DFT results

When Mg on In's site next to N on O's site in bixbyite In2O3 in Ia-3 (charge +1, C1 symmetry, local vibrational mode: the 2nd highest of 2, in a phonon gap) is calculated with r2SCAN meta-GGA (remark: its lab check passed, but had no case like this; may lie within the host's longitudinal optical band), the ²⁴Mg → ²⁶Mg isotope shift of the harmonic frequency (defect Mg atom substituted) is -1.6 cm^-1.
We ran r2SCAN meta-GGA on Na on Ca's site next to O on F's site in CaF2 in Fm-3m (charge +2, Cs symmetry, local vibrational mode: the 2nd highest of 2) (remark: the structure may be metastable in r2SCAN; the structure changed as it relaxed) and found that its isotopic shift in harmonic frequency when the defect's ¹⁶O is replaced by ¹⁸O is -17.2 cm^-1.
We ran r2SCAN meta-GGA on Mn on Ga's site next to interstitial Be in wurtzite GaN in P63mc (charge +1, Cs symmetry, local vibrational mode: the 5th highest of 7, in a phonon gap) (remark: its lab check passed, but had no case like this) and found that its harmonic wavenumber shift Δν for ¹⁵N-for-¹⁴N substitution at one nitrogen atom 1.73 Å from the defect's beryllium is -2.9 cm^-1.
When the hydrogen-hydrogen pair ($\mathrm{H_{i}}$–$\mathrm{H_{i}}$) in rhombohedral lanthanum aluminate (charge 0, Ci symmetry, local vibrational mode: the 3rd highest of 5, mainly a rattling of the whole H2 molecule) is calculated with r2SCAN meta-GGA, the isotope shift of the harmonic frequency on replacing both H atoms of the defect with D is -398.9 cm^-1 and the ν(H)/ν(D) (harmonic, H → D at both defect H atoms) is 1.404.
We ran r2SCAN meta-GGA on the nitrogen-aluminum pair ($\mathrm{N_{O}}$–$\mathrm{Al_{La}}$) in hexagonal lanthanum oxide in #164 (charge -1, at a 4-fold site of O, C1 but nearly Cs symmetry, local vibrational mode: the highest of 4, shared by the defect's Al and N) (remark: its lab check passed, but had no case like this) and found that its harmonic ¹⁴N → ¹⁵N isotope shift for the defect N atom is -16.7 cm^-1 and its harmonic isotopic shift on replacing ¹⁶O with ¹⁸O at a site 1.84 Å from the defect's Al is -1.0 cm^-1.
When B on Ga's site next to interstitial H in zinc-blende GaAs in F-43m (charge +1, Cs symmetry, local vibrational mode: the highest of 6, mainly a stretch of As-H) is calculated with r2SCAN meta-GGA (remark: the structure may be metastable in r2SCAN; rough, as the stretch pulls hard on its neighbours), the H→D isotope shift of the defect's harmonic vibrational frequency is -582.2 cm^-1 and the harmonic H/D frequency ratio with the defect's H replaced by D is 1.407.
We ran r2SCAN meta-GGA on the fluorine-silicon pair ($\mathrm{F_{i}}$–$\mathrm{Si_{Ge}}$) in germanium-I (at the measured lattice, charge +1, C1 symmetry, local vibrational mode: the 2nd highest of 4, an asymmetric Ge-Si-Ge stretch) and found that its harmonic vibrational frequency shift on substituting ³⁰Si for the defect's ²⁸Si is -11.2 cm^-1.
We ran r2SCAN meta-GGA on the molybdenum-carbon pair ($\mathrm{Mo_{W}}$–$\mathrm{C_{S}}$) in 2H-tungsten disulfide in #194 (2H polytype, at the measured lattice, charge 0, Cs symmetry, local vibrational mode: the 3rd highest of 5, mainly a stretch of Mo-C) and found that its Δω$_{harm}$ (¹²C→¹³C at defect C) is -22.7 cm^-1.